DFT results

single Ru adatom on W(110) with Cu in a quarter of its top layer
functional: RPBE
remark: the same calculation in r2SCAN+rVV10 missed its lab check on metal adatoms; the added element's arrangement is assumed
adsorption energy from the free atom (negative if bound): -6.192 eV

lone Ru adatom on an Ag-doped Ru(0001) surface (1/4 of top-layer sites substituted)
functional: r²SCAN+rVV10
remark: this method missed its lab check on metal adatoms; the slab's magnetism may be an artefact; the added element's arrangement is assumed
adsorption energy from the free atom (negative if bound): -5.664 eV

individual Ru adatom on Cu(110) at +3% (tensile) in-plane biaxial strain
functional: RPBE
remark: the same calculation in r2SCAN+rVV10 missed its lab check on metal adatoms; the adatom is metastable, as it's lower once it enters or rearranges the surface
adsorption energy from the free atom (negative if bound): -3.703 eV